First-principles data

tetragonal Ra2MnGe2O7 (space group P-42_1m, no. 113) by r²SCAN+U -> electrons per atom (filled shells, O 2p) 5.2, band centre from the valence band top (filled shells, O 2p) -3.06 eV
monoclinic Sr3Al2Bi4 (space group C2/c, no. 15) by r²SCAN+rVV10 -> mean Bader basin volume (Sr) 22.1 Å³, mean Bader basin volume (Al) 13.3 Å³, mean Bader basin volume (Bi) 53.8 Å³
rhombohedral Ca2AcPaSe6 (space group R3, no. 146) by r²SCAN+rVV10 -> formation energy -1.98 eV/atom
monoclinic Y4BiTeSe2 (space group P2/m, no. 10) by r²SCAN+rVV10 -> wavelength (dip in reflectance) 520 nm, reflectance (dip in reflectance) 26 %
tetragonal RbKNa2Li12Si4O16 (space group I4/m, no. 87) by DFT (r2SCAN) -> field gradient Vzz (Rb) 0.58 ×10²¹ V/m², field gradient's asymmetry (Rb) 0.00, quadrupole coupling size (Rb) 1.87 MHz, highest NQR line (Rb) 0.936 MHz, field gradient Vzz (K) 2.60 ×10²¹ V/m², field gradient's asymmetry (K) 0.00
Y8Ge3AsTe3 (space group R-3m) by r²SCAN+rVV10 -> colour CIELAB (L*) 66, colour CIELAB (a*) 5, colour CIELAB (b*) 2, colour CIELAB (C*) 6
monoclinic Ag8Zn3In2 (space group P2/m, no. 10) by DFT (r2SCAN) -> permittivity at 633 nm (ε1) -20, permittivity at 633 nm (ε2) 14
C14H10N2O (space group P-1) by r²SCAN+rVV10 -> electrons per atom (filled shells, N 2p) 3.7, band centre from the valence band top (filled shells, N 2p) -4.69 eV